Calculated properties

## MgAl$_{2}$SnAs$_{4}$ (I-42m)
mTASK results
directional harmonic mean hole mass ⟨1/m$_{h}$*⟩⁻¹: 0.318 m_0

## USbTe (P4/nmm), Bi$_{\mathrm{Te}}$ center, 1 in every 8 substituted
r2SCAN results
remark: doubtful: it includes the strain energy of another functional's geometry
energy of substitution: 1.82 eV

## TiPt8 (I4/mmm), Au substituting for Ti, 12.5% Au
r2SCAN results
cell parameter a: 8.354 angstrom
unit cell dimension c: 3.921 angstrom
average distance from the dopant site to its 12 nearest neighbors: 2.795 angstrom
lattice volume change on a per-atom basis: 0.325 %

## Mg$_{6}$YAg$_{4}$ (P-6m2), Li$_{\mathrm{Mg}}$ center (13-fold site), 1 in every 18 substituted
r2SCAN results
cell parameter a: 8.539 angstrom
unit cell dimension c: 3.681 angstrom
average distance from the dopant site to its 13 nearest neighbors: 3.188 angstrom
lattice volume change on a per-atom basis: -0.236 %